Compound, Symmetry, Case, Method, Remark, Calculated band gap [eV]
TaWC2, P-6m2, "(11-20) surface, 4.4 Å film", HSE06, -, 0.0
HfTaNb(100) slab, I4mm, 6.7 Å film, HSE06, -, 0.0
Co2PtCu2(110) slab, Immm, 8.4 Å film, HSE06, -, 0.0
Ga4BP4Sb, -, "(11-20) thin film, about 8 Å thick (on the ordered crystal's own axes), with N for the outermost P", r²SCAN, -, 0.9
BaMgAu2Ga(100) slab, I-4m2, 8.9 Å film, BEEF-vdW, -, 0.0
ZrCo2Ni4, -, "(101) thin film, about 11 Å thick (on the ordered crystal's own axes), with Pd for the outermost Ni", HSE06, -, 0.0
Pd2Au2Al(001) slab, I4/mmm, 9.0 Å film, mBEEF, -, 0.0
Ni8Zn3Hg3Ge2, Amm2, -, r²SCAN, -, 0.0
Pb3Sn2S2Te3, Cm, "(010) surface, 6.5 Å film", HSE06, -, 0.7
ThSb, -, "(110) thin film, about 11 Å thick, with La for the outermost Th", HSE06, -, 0.0
ordered Sc0.5Al0.5N, -, "(001) thin film, about 8 Å thick ({100} on the underlying cubic axes), with Y for the outermost Sc", HSE06, -, 0.3
In3P2Sb, Pmm2, -, r2SCAN+D4, -, 0.1
ZrSiSe4, I41/a, -, r²SCAN, doubtful: the gap is so narrow that the bands may be crossed or inverted, 0.1
GaAl2N2P(11-20) slab, P3m1, 10.0 Å film, HSE06, -, 1.1
ZnReF6, R-3, -, HSE06, -, 3.9
Zr2PdGe2(100) slab, P4/mbm, 9.9 Å film, PBEsol, -, 0.0